DFT results

Compound, Functional, Remark, Log10 of the binding constant at 25 °C, Standard Gibbs energy of reaction at 25 °C [kJ/mol]
the aqueous equilibrium [ScCl(H2O)5]²⁺ + Cl⁻ ⇌ [ScCl2(H2O)5]⁺, ωB97M-V/SMD//B3LYP-D4 with no outer waters, this method missed its lab check; the method's mean absolute error on like measurements is 9.3 log units, 5.1, -28.9